DFT results

r2SCAN+D3(BJ) gives a two-dimensional structure of silicon disulfide (SiS₂) (P4₂/nmc, #137) (2L) an electron band mass of 0.27 m0. DFT (PBEsol) predicts that Na2Zn2SiSe (P4mm) (remark: doubtful: the gap is so narrow that the bands may be inverted) has an electron band mass of 0.12 m0. DFT (PBE) predicts that InAlO₃ (Cm, #8) has an electron band mass of 0.27 m0. r2SCAN+rVV10 gives LiAgMgC₂O₆ (P1, #1) an electron band mass of 0.85 m0. DFT (PBE) gives Pb2Ti2O5S (Amm2) (remark: doubtful) an electron band mass of 1.02 m0. PBE+D3(BJ) predicts that InGaSSe (R3m, #160) has an electron band mass of 0.12 m0. DFT-LDA predicts that a two-dimensional structure of Hf₂SSe₃ (Pm, #6) (3L) has an electron band mass of 0.35 m0. GLLB-SC predicts that a two-dimensional structure of HfZrS₄ (P2/m, #10) (3L) (remark: doubtful) has an electron band mass of 0.47 m0. rev-vdW-DF2 predicts that Mo₄S₃Te₄Se (Pm, #6) has an electron band mass of 0.59 m0. PW91 predicts that Mg₄CdS₅ (I4̄m2, #119) has an electron band mass of 0.25 m0. PBE+D3(BJ) gives antimony selenide (Sb₂Se₃) (Pnma, #62) (remark: doubtful) an electron band mass of 0.50 m0. In experiments on it, the electron mass is 2.2 m_e. DFT (PBEsol) predicts that MgCdSnGeO₆ (R3, #146) has an electron band mass of 0.23 m0. DFT (PBEsol) gives Mg₇ZnS₆SeTe (Cm, #8) an electron band mass of 0.23 m0. r2SCAN meta-GGA predicts that Ga3Al3AsP5 (Cm) (remark: doubtful) has an electron band mass of 0.36 m0. PBE+D3(BJ) predicts that t-barium tetrafluorostannate has an electron band mass of 0.64 m0. r2SCAN+D3(BJ) predicts that a sheet of Hf3ZrS5Se3 (Pm) (2 layers) has an electron band mass of 0.40 m0.